formula & symmetry & case & method & remark & isotropic ¹⁷⁷Hf hyperfine coupling a [MHz] & axial ¹⁷⁷Hf hyperfine coupling b (A∥ = a + 2b) [MHz] \\
\hline
monoclinic HfO2 & P21/c & F on O's site next to a vacancy of O, charge -2, spin 1/2, on the O site with 4 Hf at a mean 2.20 Å and the O site with 3 Hf at a mean 2.08 Å, about C1 symmetry, nucleus: Hf with 6 O at 2.06 to 2.32 Å, with the most spin & HSE06 & hardly checked against measurements for such a metal; the orbital term is left out, and may be large; the isotropic part lacks core polarization & 1.31 & 6.64 \\